- ε-Ni3N (11-20) surface, 9.2 Å thick film: PBEsol WF 4.3 eV
- hexagonal MoSeTe [P-6m2], substitutional Sb on the Te site, on 1 of 8 sublattice sites: rVV10 substitutional energy 1.0 eV
- monoclinic Sn2TeSSe2 [P2/m]: PET-OMat-S+D3(BJ) (machine-learned potential) heat of formation -0.3 eV/atom
- antifluorite Li2S (111) surface, 6.6 Å thick film: revPBE+D3(BJ) (remark: doubtful: it includes the strain energy of another functional's geometry) γ_surf 0.8 J m-2
- monoclinic SnC2Si5 [Cm]: r²SCAN volume 15 Å³ per atom
- tetragonal Cu2AgNi [I-4m2]: EAM (force field) (remark: without LO-TO splitting) highest phonon wavenumber at q = 0 (without LO–TO splitting) 236 cm-1
- ZnNi3O4 [R-3m], Ga substituting for Ni, 1 in 12: r²SCAN (remark: doubtful: the moment doesn't fit the electron count, so bands are partly filled on this k-mesh) total spin moment per cell 1.46 μ_B, maximum local spin moment 1.560 μ_B
- MoTe2, neutral Mo-site vacancy in a sheet, 36-atom supercell, Te-rich conditions: SevenNet-0 (machine-learned potential) ΔE_f 0.4 eV
- WMoSTe3 [Imm2]: SCAN (remark: doubtful: it includes the strain energy of another functional's geometry) heat of formation -0.3 eV/atom
- beta-AlLi5O4 (010) surface, 12.8 Å thick film: PET-MAD-S 1.6+D3(BJ) (machine-learned potential) γ_surf 1.4 J m-2
- hexagonal MnB2 [P6/mmm], neutral B-site vacancy, 24-atom supercell: WC near-Fermi-level density of states (DOS, window half-width ≈ 0.4 eV) 0.332 states/eV per atom, total spin moment per cell 0.000 μ_B, maximum local spin moment 2.002 μ_B
- triclinic AlGaP2 [P1], neutral P-site vacancy (site 2 of 4), vs. pure elements, 32 atoms/cell: LDA (remark: doubtful: it includes the strain energy of another functional's geometry) ΔE_f 3.9 eV
- BaPI [Cc], (010) surface, 7.6 Å film: r²SCAN (remark: doubtful: the cells may differ in a second way, such as a distortion that only some of them made, so their differences needn't come from the stated change) E_vac − E_VBM 4.4 eV
- InTe [Fm-3m], (001) surface, 12.6 Å film: PW91 near-Fermi-level density of states (DOS, window half-width ≈ 0.2 eV) 0.435 states/eV per atom
- r-BN [R3m], sheet, 1 layer: r²SCAN electron affinity χ 0.8 eV [experiment: BN (cubic, F-43m): electron affinity -0.3 eV]
- Si2CGe [R3m], neutral Ge vacancy, 28-atom cell: LDA near-Fermi-level density of states (DOS, window half-width ≈ 0.4 eV) 0.156 states/eV per atom
- tetragonal In3AsSb2 (100) surface [I-4m2], 9.0 Å thick film: WC (remark: doubtful: it includes the strain energy of another functional's geometry) γ_surf 0.4 J m-2
- rhombohedral SnGe (0001) surface [R-3m], H-terminated 21.2 Å slab: PBE E_vac − E_VBM 4.3 eV
- orthorhombic CaF2 (010) surface [Pmc21], 16.7 Å thick film: HSE06@PBE calculated minimum direct energy gap 8.051 eV [experiment: bulk CaF2 (fluorite, Fm-3m): smallest direct gap 11.7 eV (single crystal, Γ15-Γ1 interband transition, above exciton peak, reflection spectra)]
- Al3BiAsSb [P3m1], (11-20) surface, 8.6 Å film: r²SCAN mean nearest-neighbour distance 2.567 Å, height difference between the highest and lowest nuclei in the film 7.470 Å, closest atom–atom distance 2.418 Å
- orthorhombic Ni2PdPt3Fe2 [Cmmm]: SevenNet-0 (machine-learned potential) B_0 160 GPa
- monoclinic Zn2CdMgSi2O8 [C2]: PBEsol volume 12 Å³ per atom
- monoclinic GeSi5C5Sn [Cm], neutral Ge-on-Si antisite defect (next to 3 C and 1 Ge), vs. pure elements, 36 atoms/cell: PBEsol ΔE_f 0.7 eV
- HfTe2 [P-3m1], Cl substituting for Te, 1 in 18: optB88-vdW near-Fermi-level density of states (DOS, window half-width ≈ 0.4 eV) 0.284 states/eV per atom